Computed values

crystal, case, functional, remark, spin-splitting energy E_singlet − E_quintet (no ZPE) [eV]
gaseous WFCl2⁻, "quintet, anion of: dichlorofluorotungsten", PBE0-D3(BJ)//ωB97X-D3(BJ), "the singlet is spin-contaminated, so the true gap may differ much; a ground state's spin is unsure", 0.56